Computed values

[r2SCAN+rVV10] MoAsSe2 (P3): net magnetic moment = 0.00 μB/atom
[r2SCAN] OsSi2 (osmium silicide) (No. 64): formation energy = -0.48 eV/atom; vs measured: formation enthalpy -24.6 kcal/mol (298 K)
[r2SCAN] CaGa2O4 (calcium gallium oxide) (No. 62): density = 4.68 g/cm³, energy above competing phases = 22 meV/atom, cohesive energy = 5.17 eV/atom
[HSE06] NaAsN2 (I-42d): theoretical least direct gap = 4.64 eV
[HSE06] RhPO4 (Cmcm): theoretical band gap = 2.52 eV
[r2SCAN] NaErO2 (sodium erbium oxide) (No. 15) (remark: 4f moments left out): net magnetic moment = 0.00 μB/atom
[AMSET without the carriers' screening of phonons (r2SCAN's bands fitted to HSE06's, with spin-orbit coupling)] Cs-Bi compound Cs3Bi (No. 225), temperature: 300, bands: hse06, carriers: electrons, doping: 19: Seebeck coefficient with 10¹⁹ electrons per cm³ at 300 K by AMSET = -96 μV/K, peak power factor with electrons at 300 K by AMSET = 1.3 μW/(cm K²), peak power factor with electrons at 300 K by AMSET along the best axis = 1.3 μW/(cm K²), ratio of the best axis's peak power factor with electrons at 300 K by AMSET to the worst axis's at that doping = 1.0, peak figure of merit with electrons at 300 K for an assumed lattice = 0.04
[r2SCAN] TiNb2Se (P4/nmm), (001) surface: surface energy = 0.07 J/m2
[HSE06] LiBeSb (lithium beryllium antimonide) (No. 160): theoretical least direct gap = 2.16 eV, theoretical band gap with spin-orbit coupling = 1.29 eV
[r2SCAN] Rh3SbS6 (R3): bulk modulus = 116 GPa
[r2SCAN] Ba3IrN3 (barium iridium nitride) (No. 176): formation energy = -0.62 eV/atom
[HSE06] Cu1 H1 Mg1 O5 V1 (No. 19): theoretical band gap = 3.83 eV
[HSE06] Cr1 Ge2 Hf2 N8 Ta1 (No. 17): theoretical band gap = 0.68 eV
[r2SCAN+rVV10] Ca3Sc2S5 (R-3m): volume = 20.4 Å³/atom
[r2SCAN+U] TaV2O6 (P41): largest atomic moment = 1.44 μB, magnetisation = 0.37 T, lead of parallel spins over the best other order = 6 meV per magnetic atom
[AMSET without the carriers' screening of phonons (r2SCAN's bands fitted to HSE06's, with spin-orbit coupling)] Ba-Mg-Bi compound BaMg2Bi2 (No. 62), temperature: 600, bands: hse06, carriers: electrons, doping: 19: Seebeck coefficient with 10¹⁹ electrons per cm³ at 600 K by AMSET = -317 μV/K, peak power factor with electrons at 600 K by AMSET = 10.4 μW/(cm K²), peak power factor with electrons at 600 K by AMSET along the best axis = 21.9 μW/(cm K²), ratio of the best axis's peak power factor with electrons at 600 K by AMSET to the worst axis's at that doping = 5.2, peak figure of merit with electrons at 600 K for an assumed lattice = 0.45
[r2SCAN] primitive tetragonal YRh4B4: bulk modulus = 243 GPa
[r2SCAN+rVV10] C11b Hf2Cu: shear modulus = 62 GPa, Young's modulus = 161 GPa
[r2SCAN+rVV10] Ni2SbAs (P-6m2): volume = 15.5 Å³/atom
[r2SCAN] Ni2 Sb1 Te2 (No. 194): mean ε2 of the transitions between bands from 800 to 2500 nm = 29.4, mean absorption of a small sphere in water from 700 to 1350 nm = 4.9 μm² per μm³, mean absorption of a small sphere in water from 400 to 700 nm = 15.5 μm² per μm³
[r2SCAN] YZr3B8 (yttrium zirconium boride) (No. 191): volume = 10.7 Å³/atom
[r2SCAN] Mn5FeAs4 (manganese iron arsenide) (No. 12): volume = 16.2 Å³/atom
[r2SCAN] As5 Cd2 Ga3 In2 S5 Zn3 (No. 25): volume = 23.3 Å³/atom
[ensemble Monte Carlo (on r2SCAN's valleys corrected by HSE06)] PbSn3O8 (lead tin oxide) (No. 3), bands: hse06, direction: fastest, kelvin: 300, field: 300, length: 50: maximum drift velocity of electrons = 2.86 10⁷ cm/s, field at which electrons reach 90% of their maximum velocity = 170 kV/cm, mean velocity of electrons over their first 50 nm at 300 kV/cm = 3.28 10⁷ cm/s, electron mobility along the field by Monte Carlo = 450 cm²/(V s)
[r2SCAN] AgGaSi2AsP3 (P1): volume = 20.1 Å³/atom
[r2SCAN] Ra2PbTiO6 (radium lead titanium oxide) (No. 225), (111) surface (remark: may be polar): surface energy = 1.29 J/m2
[anisotropic Eliashberg theory in r2SCAN] TcGe (P213), spin-orbit: if heavy: superconducting temperature by anisotropic Eliashberg theory in r2SCAN, with any correction for spin-orbit coupling = 2.4 K
[r2SCAN] La2RhIrO6 (lanthanum rhodium iridium oxide) (No. 12), (010) surface: surface energy = 1.18 J/m2
[B3LYP] Hg3SnO2F6 (R-3m): theoretical band gap = 2.34 eV
[r2SCAN] K4MgP14 (potassium magnesium phosphide) (No. 2): density = 1.96 g/cm³, energy above competing phases = 20 meV/atom, cohesive energy = 3.22 eV/atom
[BSE on r2SCAN] CsLiGaF5 (cesium lithium gallium fluoride) (No. 15): linear dichroism of the Li K edge = 21.80 Mb, depth of the Li K edge's first peak under the conduction band by the Bethe-Salpeter equation = 1.9 eV
[HSE06] galaxite (MnAl2O4), temperature: 300: share of the heat-carrying phonons' scattering that is by four-phonon collisions at 300 K by the Boltzmann equation in HSE06 = 2.9 %, free path beyond which half of the heat is carried at 300 K by the Boltzmann equation in HSE06 = 66.9 nm